{"compound": "W2MoSi6", "space_group": "C2/m", "method": "DFT-PBE", "ΔE_f [eV atom⁻¹]": -0.4}
{"compound": "WReS2Se2", "space_group": "P3m1", "method": "vdW-DF2", "remark": "doubtful: it includes the strain energy of another functional's geometry", "ΔE_f [eV atom⁻¹]": -0.3}
{"compound": "AgNa3O2", "space_group": "R-3m", "method": "MACE-MPA-0+D3(BJ) (machine-learned potential)", "ΔE_f [eV atom⁻¹]": -1.0}
{"compound": "RuNbO4", "space_group": "Cmmm", "method": "SevenNet-l3i5 (machine-learned potential)", "ΔE_f [eV atom⁻¹]": -1.8}